Calculated properties

* PtCu3 (Pm-3m, cubic), geometry optimized at the r²SCAN level: DFT (r2SCAN) Sharvin conductance per unit area through the (001) plane 0.802 ×10¹⁵ S/m², Sharvin conductance per unit area through the (110) plane 0.872 ×10¹⁵ S/m², Sharvin conductance per unit area through the (111) plane 0.879 ×10¹⁵ S/m²
* the gas-phase dissociative ionization e⁻ + SiF4(NHMe2) → SiF4 + HNMe2⁺ + 2 e⁻: ωB97M-V//ωB97X-D3(BJ) (remark: not checked against measurements) thermochemical reaction threshold ΔE(0 K) 8.74 eV